Simulation summary

| formula | method | remark | result |
|---|---|---|---|
| surface reaction CH3CNCH2_ads → CH2CNCH2_ads + H_ads on NiSi(111), Ni/Si termination | harmonic transition-state theory on r2SCAN+rVV10//rev-vdW-DF2 | the same calculation in rev-vdW-DF2 missed its lab check on barriers; the surface itself rearranges | base-10 logarithm of the per-site reverse rate constant in s⁻¹ at 300 °C and unit coverages 2.3 |
| cleavage of fluorine from surface-bound MoF3, with MoF2 and F both staying adsorbed, on tetragonal MoSi2(112) terminated by silicon | harmonic transition-state theory on RPBE//rev-vdW-DF2 | the surface itself rearranges; further bonds break past the saddle | base-10 logarithm of the per-site reverse rate constant in s⁻¹ at 300 °C and unit coverages 9.0 |
| reaction Ta(C2H5)(CH3)3Cl* + H* → Ta(CH3)3Cl* + C2H6* on Al-terminated Al3Ta(110) | harmonic transition-state theory on RPBE//rev-vdW-DF2 | only an estimate, as no saddle converged | base-10 logarithm of the per-site reverse rate constant in s⁻¹ at 300 °C and unit coverages -10.2 |
| cyclo[CH(CH2CH3)CH2CH2CH2CH2]* + * → cyclo[C(CH2CH3)CH2CH2CH2CH2]* + H* over Ru(0001) | harmonic transition-state theory on RPBE//rev-vdW-DF2 | - | base-10 logarithm of the per-site reverse rate constant in s⁻¹ at 300 °C and unit coverages 7.1; log10 of the reaction probability per incident gas molecule at 300 °C -19.3 |